{"compound": "C30H26N8NiO4S6", "space_group": "P-1", "method": "r2SCAN+rVV10", "nearest-neighbour bond length d(C–H) [Å]": 1.08, "nearest-neighbour bond length d(O–N) [Å]": 1.23, "nearest-neighbour bond length d(C–N) [Å]": 1.32, "NN C–C separation [Å]": 1.37, "nearest-neighbour bond length d(N–S) [Å]": 1.65, "nearest-neighbour bond length d(C–S) [Å]": 1.73}